Simulation summary

[rev-vdW-DF2] InGaTeS in Pm: mean atomic volume = 28.7 Å3/atom
[HSE03] TaMoS₂Te₂ in Pm, 2D form, 2 monolayers (remark: doubtful): vacuum work function = 5.19 eV
[HSE06] MgZrNb₂O₈ in P2, Lu_{Zr} defect, substitution level 1/4: theoretical widest band gap in the vicinity of the Fermi level = 4.275 eV, theoretical electronic gap between occupied and empty levels = 0.029 eV, net spin magnetization integrated over the cell = 1 μB, maximum site-projected spin moment = 0.253 μB
[r2SCAN] Sc₆InGa in P4/mmm, Ta_{Sc} defect (next to 4 In and 8 Sc), substitution level 1/24: substitution energy E_sub = 0.98 eV
[PBEsol] Ta₈Nb in I4/mmm, (110)-oriented surface, 20.9 Å thick film: density of states within about 0.2 eV of the Fermi energy = 1.357 states/eV per atom
[r²SCAN+D3(BJ)] alpha-cristobalite GeO2 in P41212, (001) surface, 7.2 Å film: electron affinity χ = 5.53 eV
[vdW-DF] AgZn₄ in I4/mmm, (001)-oriented surface, 9.6 Å thick film: vacuum work function = 3.14 eV
[HSE06] Cs₂MgBr₄ in I4/mmm: single-crystal elastic constant C44 = 4.22 GPa, Poisson's ratio from the Hill-averaged bulk and shear moduli = 0.295, longitudinal wave velocity of the polycrystalline aggregate = 2.542 km/s, v_t (polycrystal) = 1.371 km/s, Debye temperature from elastic wave velocities = 135.9 K
[r²SCAN+SOC] ThSi2-type YSi₂ in I4₁/amd, Ag_{Y} defect, substitution level 1/18 (remark: doubtful: it includes the strain energy of another functional's geometry): substitution energy E_sub = 4.07 eV
[PBEsol] HfTi₂AlN in Cmcm, neutral V_{Hf} defect, 30-atom supercell: density of states within about 0.4 eV of the Fermi energy = 0.667 states/eV per atom
[HSE06] HgMg2TeSSe in Pm: theoretical band gap E_g = 1.43 eV
[OFR2] Pt₂Ni₃CuAl₆ in Cm, Au_{Pt} defect (next to 8 Al, 1 Cu, 4 Ni and 1 Pt), substitution level 1/6: density of states within about 0.4 eV of the Fermi energy = 0.299 states/eV per atom
[vdW-DF-cx] IrRhCo₂Al₄ in P4/mmm: net magnetization = 0.03 μ_B/atom
[r2SCAN] YSc2ZrSb2 in I4mm, neutral Y vacancy, 30-atom cell: density of states within about 0.4 eV of the Fermi energy = 1.012 states/eV per atom
[PBEsol] Cu₂In₃ in P3̄m1, neutral V_{In} defect (6-fold site), 30-atom supercell: density of states within about 0.4 eV of the Fermi energy = 0.354 states/eV per atom
[PBEsol+D3] SrAu₂SnS₄ in I222, (010)-oriented surface, 7.6 Å thick film: VBM depth below vacuum = 5.62 eV